Q: What does PW6B95-D3(BJ)//ωB97X-D3(BJ) give for the Pt(CH3)F5···Al(CH3)2F product complex formed by gas-phase ligand exchange between PtF6 and Al(CH3)3 (triplet) (remark: not checked against measurements; strong spin-orbit coupling is left out)?
A: The enthalpy change from the free reactants at 298 K is -620.1 kJ/mol.

Task: estimate the PBE0-D3(BJ)//ωB97X-D3(BJ) result for the product complex of the gas-phase ligand exchange Al(CH3CH(CH3)O)(CH3)2 + SiH2Cl2 → Al(CH3CH(CH3)O)(CH3)Cl + SiH2ClCH3 (singlet) (remark: not checked against measurements).
Answer: enthalpy change from the free reactants at 298 K -122.6 kJ/mol

Q: What does ωB97M-V//ωB97X-D3(BJ) give for a gas-phase intermediate on the protolysis route from NbI5 + N2H4 to Nb(NH2NH)I4 + HI (singlet, whose only reacting bonds are the old H-N and the new Nb-N) (remark: not checked against measurements)?
A: The enthalpy change from the free reactants at 298 K is -66.0 kJ/mol.

Q: What does PW6B95-D3(BJ)//ωB97X-D3(BJ) give for the reactant complex for MoOF4(g) + Si(NH2)(OSiH3)3(g) → MoO(NHSi(OSiH3)3)F3(g) + HF(g) (singlet; second reactant: a molecular model of an amino group on oxide; surface modeled: silicon oxynitride) (remark: not checked against measurements)?
A: The enthalpy change from the free reactants at 298 K is -93.0 kJ/mol.

Q: What does ωB97M-V//ωB97X-D3(BJ) give for the pre-reaction complex for the gas-phase abstraction reaction IrH(CO)4 + H → Ir(CO)4 + H2 (doublet) (remark: not checked against measurements; strong spin-orbit coupling is left out)?
A: The enthalpy change from the free reactants at 298 K is 0.6 kJ/mol.

Task: estimate the PW6B95-D3(BJ)//ωB97X-D3(BJ) result for the product complex of the gas-phase protolysis Ir(acac)3 + HCl → Ir(acac)2Cl + Hacac (singlet; Hacac: acetylacetone (enol), acac: acetylacetonate) (remark: not checked against measurements).
Answer: enthalpy change from the free reactants at 298 K -29.5 kJ/mol

Q: What does PW6B95-D3(BJ)//ωB97X-D3(BJ) give for the pre-reaction complex of the gas-phase silylation MoBr4 + Si2H6 → Mo(SiH3)Br3 + SiH3Br (triplet) (remark: not checked against measurements)?
A: The enthalpy change from the free reactants at 298 K is -16.7 kJ/mol.

Task: estimate the PW6B95-D3(BJ)//ωB97X-D3(BJ) result for the product complex of the gas-phase reaction Hf(CH3O)(MeCp)2(CH3) + Si(NH2)4 → Hf(NHSi(NH2)3)(CH3O)(MeCp)(CH3) + MeCpH (singlet; second reactant: a molecular model of an amino group; surface modeled: silicon nitride; MeCpH: 1-methylcyclopentadiene) (remark: not checked against measurements).
Answer: enthalpy change from the free reactants at 298 K 11.0 kJ/mol

Task: estimate the PW6B95-D3(BJ)//ωB97X-D3(BJ) result for the product complex of the gas-phase ligand exchange SiH2Cl2 + AlI3 → SiH2ClI + AlClI2 (singlet) (remark: not checked against measurements).
Answer: enthalpy change from the free reactants at 298 K -39.3 kJ/mol

Task: estimate the ωB97M-V//ωB97X-D3(BJ) result for the pre-reaction complex for the gas-phase abstraction reaction CoCl2 + H → CoCl + HCl (triplet) (remark: not checked against measurements).
Answer: enthalpy change from the free reactants at 298 K -109.1 kJ/mol

Task: estimate the PBE0-D3(BJ)//ωB97X-D3(BJ) result for the product complex of the gas-phase reaction Al(CH3CH(CH3)O)(CH3)2 + Si(OH)2(OSiH3)2 → Al(OSi(OH)(OSiH3)2)(CH3)2 + CH3CH(CH3)OH (singlet; second reactant: a molecular model of a geminal silanol; surface modeled: silica) (remark: not checked against measurements).
Answer: enthalpy change from the free reactants at 298 K -153.0 kJ/mol

Task: estimate the PW6B95-D3(BJ)//ωB97X-D3(BJ) result for the prereaction complex for WCl5(g) + Si(CH3)(OSiH3)3(g) → W(CH3)Cl4(g) + SiCl(OSiH3)3(g) (doublet; second reactant: a molecular model of a methyl; surface modeled: a low-k organosilicate) (remark: not checked against measurements; strong spin-orbit coupling is left out).
Answer: enthalpy change from the free reactants at 298 K -56.3 kJ/mol

Task: estimate the PBE0-D3(BJ)//ωB97X-D3(BJ) result for the product complex of the gas-phase oxygen transfer MoCl4 + N2O → MoOCl4 + N2 (triplet) (remark: not checked against measurements).
Answer: enthalpy change from the free reactants at 298 K -133.3 kJ/mol

Q: What does r2SCAN-D4//ωB97X-D3(BJ) give for a ligand-transfer intermediate in the gas-phase reaction MoO2F2 + Al(CH3)2Cl → MoO2ClF + Al(CH3)2F (singlet, with both the old and the new bonds) (remark: not checked against measurements)?
A: The enthalpy change from the free reactants at 298 K is -98.5 kJ/mol.

Task: estimate the PW6B95-D3(BJ)//ωB97X-D3(BJ) result for the product complex of the gas-phase ligand exchange Ru(Me-amd)2(CO)2 + AlH3 → RuH(Me-amd)(CO)2 + AlH2(Me-amd) (singlet; Me-amd: N,N'-dimethylacetamidinate) (remark: not checked against measurements).
Answer: enthalpy change from the free reactants at 298 K -243.7 kJ/mol

Task: estimate the r2SCAN-D4//ωB97X-D3(BJ) result for the reactant complex (RC) of HfCl4(g) + Si(NH2)(OSiH3)3(g) → Hf(NHSi(OSiH3)3)Cl3(g) + HCl(g) (singlet; second reactant: a molecular model of an amino group on oxide; surface modeled: silicon oxynitride) (remark: not checked against measurements).
Answer: enthalpy change from the free reactants at 298 K -108.2 kJ/mol

Task: estimate the PBE0-D3(BJ)//ωB97X-D3(BJ) result for the reactant complex of the gas-phase reaction MoOF4 + HOSiH2OSiH2OH → MoO(OSiH2OSiH2OH)F3 + HF (singlet; second reactant: a molecular model of a pair of neighbouring silanols; surface modeled: silica) (remark: not checked against measurements).
Answer: enthalpy change from the free reactants at 298 K -72.0 kJ/mol

Task: estimate the PW6B95-D3(BJ)//ωB97X-D3(BJ) result for the reactant complex of the gas-phase reaction Ru(cyclo[CHCHCHCHN])(EtCp) + C6H5OH → Ru(OC6H5)(EtCp) + cyclo[CHCHCHCHNH] (singlet; second reactant: a molecular model of a phenolic hydroxyl; surface modeled: an oxidised carbon mask, or a resist) (remark: not checked against measurements).
Answer: enthalpy change from the free reactants at 298 K -50.3 kJ/mol

Q: What does r2SCAN-D4//ωB97X-D3(BJ) give for the NbH(CH3)3Cl···AlH2Cl product complex formed by gas-phase ligand exchange between Nb(CH3)3Cl2 and AlH3 (singlet) (remark: not checked against measurements)?
A: The enthalpy change from the free reactants at 298 K is -119.5 kJ/mol.

Task: estimate the r2SCAN-D4//ωB97X-D3(BJ) result for the reactant complex of the gas-phase ligand exchange TiCpCl3 + BH3 → TiHCpCl2 + BH2Cl (singlet) (remark: not checked against measurements).
Answer: enthalpy change from the free reactants at 298 K -30.4 kJ/mol

Q: What does ωB97M-V//ωB97X-D3(BJ) give for the reactant complex of the gas-phase reaction Al(CH3CH(CH3)O)(CH3)2 + Si(NH2)4 → Al(CH3)2(NH2) + Si(NH2)3(OCH(CH3)2) (singlet; second reactant: a molecular model of an amino group; surface modeled: silicon nitride) (remark: not checked against measurements)?
A: The enthalpy change from the free reactants at 298 K is -116.5 kJ/mol.

Q: What does PW6B95-D3(BJ)//ωB97X-D3(BJ) give for the reactant complex of the gas-phase protolysis Cu(Me-amd) + HCOOH → Cu(HCOO) + HMe-amd (singlet; HMe-amd: N,N'-dimethylacetamidine, Me-amd: N,N'-dimethylacetamidinate) (remark: not checked against measurements)?
A: The enthalpy change from the free reactants at 298 K is -75.7 kJ/mol.

Task: estimate the r2SCAN-D4//ωB97X-D3(BJ) result for an intermediate of the gas-phase silylation Rh(acac)(cod) + SiH4 → Rh(SiH3)(cod) + Hacac (singlet, whose only reacting bonds are the old Rh-O and the new Rh-Si; Hacac: acetylacetone (enol), acac: acetylacetonate, cod: 1,5-cyclooctadiene) (remark: not checked against measurements).
Answer: enthalpy change from the free reactants at 298 K 9.3 kJ/mol

Q: What does ωB97M-V//ωB97X-D3(BJ) give for an intermediate of the gas-phase ligand exchange RhCl(CO)2 + Al(N(CH3)2)3 → Rh(N(CH3)2)(CO)2 + Al(N(CH3)2)2Cl (singlet, with both the old and the new bonds) (remark: not checked against measurements)?
A: The enthalpy change from the free reactants at 298 K is -237.7 kJ/mol.

Task: estimate the r2SCAN-D4//ωB97X-D3(BJ) result for an intermediate of the gas-phase reaction Mo(MeCp)(CO)2(NO) + Si(NH2)4 → Mo(NH2)(CO)2(NO) + Si(NH2)3(cyclo[C(CH3)CHCHCHCH]) (singlet, with both the old and the new bonds; second reactant: a molecular model of an amino group; surface modeled: silicon nitride) (remark: not checked against measurements).
Answer: enthalpy change from the free reactants at 298 K 118.4 kJ/mol

Q: What does r2SCAN-D4//ωB97X-D3(BJ) give for the initial complex of AlCl3 with Si2H6 on the gas-phase ligand-exchange pathway to AlHCl2 + SiH3SiH2Cl (singlet) (remark: not checked against measurements)?
A: The enthalpy change from the free reactants at 298 K is -31.0 kJ/mol.

Task: estimate the PW6B95-D3(BJ)//ωB97X-D3(BJ) result for the reactant complex of the gas-phase abstraction Ru(PhEt)(chd) + CH3 → Ru(cyclo[CH2CHCHCHCHCH])(PhEt) + CH4 (doublet; PhEt: ethylbenzene, chd: 1,3-cyclohexadiene) (remark: not checked against measurements).
Answer: enthalpy change from the free reactants at 298 K -5.4 kJ/mol

Q: What does PW6B95-D3(BJ)//ωB97X-D3(BJ) give for the HfHCl3···SiH3SiH2Cl product complex formed by gas-phase ligand exchange between HfCl4 and Si2H6 (singlet) (remark: not checked against measurements)?
A: The enthalpy change from the free reactants at 298 K is 80.3 kJ/mol.

Task: estimate the PW6B95-D3(BJ)//ωB97X-D3(BJ) result for the product complex of the gas-phase reaction Zr(N(CH3)2)4 + HOSiH2OSiH2OH → Zr(OSiH2OSiH2OH)(N(CH3)2)3 + HN(CH3)2 (singlet; path: proton relay through the neighboring OH; second reactant: a molecular model of a pair of neighbouring silanols; surface modeled: silica) (remark: not checked against measurements).
Answer: enthalpy change from the free reactants at 298 K -190.6 kJ/mol

Q: What does ωB97M-V//ωB97X-D3(BJ) give for the product complex for the gas-phase protonolysis reaction MoOF4 + HI → MoOF3I + HF (singlet) (remark: not checked against measurements)?
A: The enthalpy change from the free reactants at 298 K is -0.1 kJ/mol.

Task: estimate the PBE0-D3(BJ)//ωB97X-D3(BJ) result for the InHF2···AlH2F product complex formed by gas-phase ligand exchange between InF3 and AlH3 (singlet) (remark: not checked against measurements).
Answer: enthalpy change from the free reactants at 298 K -375.5 kJ/mol

Q: What does ωB97M-V//ωB97X-D3(BJ) give for the reactant complex of the gas-phase ligand exchange CoCp2 + AlH3 → CoHCp + AlH2Cp (doublet) (remark: not checked against measurements)?
A: The enthalpy change from the free reactants at 298 K is -20.8 kJ/mol.